According to r2SCAN+rVV10, Fe substituting for Rh (site 1 of 2) in NbRh (space group Pmma) (1 in 12) has a substitution energy E_sub of 1.8 eV.
According to DFT-HSE06, the (101) surface of La2Ni2Ag (space group P4/mbm) (6.8 Å film) has an electron work function of 2.7 eV.
According to PET-OMAD-S (machine-learned potential), Rb2K2BeAs2 (space group R-3m) (remark: without LO-TO splitting) has a top zone-centre optical mode of 771 cm^-1.
At the DFT-HSE06 level, a neutral Ni vacancy in PtNi4 (space group I4/m) (30-atom cell) (remark: doubtful: the cells may be in different spin or electronic states, so their differences needn't come from the stated change) shows a density of electronic states g(E) within roughly 0.4 eV on either side of the Fermi level of 0.303 states/eV per atom, a spin polarization near the Fermi level of -36.26 %, a total spin moment m_s of the cell of 23.78 Bohr magnetons and a largest local spin magnetic moment μ_spin of 1.194 Bohr magnetons.
According to rev-vdW-DF2, Ca3InO (space group Pm-3m) has a density of electronic states g(E) within roughly 0.4 eV on either side of the Fermi level of 0.552 states/eV per atom.
At the r2SCAN+rVV10 level, Hf4NiPd7Sn4 (space group P-43m) shows a formation energy per atom of -0.7 eV atom⁻¹.
According to DFT-HSE06, the (100) surface of Mg3Ag2Ga9 (space group C2/m) (12.0 Å film) (remark: doubtful) has a density of electronic states g(E) within roughly 0.2 eV on either side of the Fermi level of 0.289 states/eV per atom.
At the r2SCAN+D3(BJ)-ATM level, Rh on the Ir site (Rh_Ir) in Sr4IrO6 (space group R-3c) (1 out of 4) shows a total spin moment m_s of the cell of 4 Bohr magnetons and a largest local spin magnetic moment μ_spin of 0.702 Bohr magnetons.
At the HISS level, the (100) surface of Cs3VO2S2 (space group Imm2) (9.8 Å film) (remark: doubtful: it includes the strain energy of another functional's geometry) shows an E_surf of 0.1 J/m2.
At the DFT-HSE06 level, a neutral Sc-on-Cr antisite in ScWCr4 (space group F-43m) (24-atom cell, from the pure elements) (remark: doubtful: it includes the strain energy of another functional's geometry) shows an E_f of 0.9 eV.
At the DFT-r2SCAN level, LiCu4Zn4 (space group I4/mmm) shows a formation energy per atom of -0.1 eV atom⁻¹.
According to DFT-r2SCAN, ordered CdSe0.5Te0.5 (space group I-42d) has a hole effective mass m_h* harmonically averaged over directions of 0.235 m0, a modulus of rigidity (Hill average) of 14.71 GPa, an E_Hill of 39.87 GPa, an elastic stiffness c11 of 57.21 GPa, an elastic stiffness c12 of 40.16 GPa and an elastic stiffness c13 of 40.36 GPa.